wurtzite GaN in P6_3mc, complex formed by cadmium on the gallium site and indium on the gallium site, charge +1, spin 1, about C1 symmetry, nucleus: Ga with 4 N at 1.93 to 1.94 Å, 3.89 Å from the atom with the most spin by DD-PBE0 on HSE06 geometries (remark: the isotropic part lacks core polarization) → isotropic ⁶⁹Ga hyperfine coupling a -38.2 MHz, axial ⁶⁹Ga hyperfine coupling b (A∥ = a + 2b) 0.85 MHz
β-Ga2O3 in C2/m, potassium on the gallium site, charge +2, spin 2, on the Ga site with 4 O at a mean 1.84 Å, about C1 symmetry, nucleus: Ga with 6 O at 1.87 to 2.10 Å, 5.26 Å from the atom with the most spin by HSE06 (remark: a lower, rearranged state exists; the ground state is unsure; the isotropic part lacks core polarization) → isotropic ⁶⁹Ga hyperfine coupling a -25.8 MHz, axial ⁶⁹Ga hyperfine coupling b (A∥ = a + 2b) 0.28 MHz